alpha-GaCuO2, phosphorus replacing copper (P_Cu), P doping level: 14.3% by PBEsol+SOC (remark: doubtful: the moment doesn't fit the electron count, so bands are partly filled on this k-mesh) => net spin magnetization integrated over the cell 0.801 μB, highest spin magnetic moment among all atomic sites 0.147 μB, magnitude of the largest atomic orbital magnetic moment 0.003 μB
CaTi2O4-type Al2MgO4, sodium replacing aluminum (Na_Al), Na doping level: 12.5% by r²SCAN => net spin magnetization integrated over the cell 2 μB, highest spin magnetic moment among all atomic sites 0.557 μB